First-principles data

K₄Ca₂Cd₂Bi₃Sb in Fmm2, #42 / DFT-HSE06 / calculated band gap 0.75 eV
Y2NO in C2/m / DFT-PBEsol / calculated band gap 0.00 eV
In₂Ga₂As₃Sb in P3m1, #156 / GAM / calculated band gap 0.00 eV
YPt₃B in P4mm, #99 / DFT-r2SCAN / calculated band gap 0.00 eV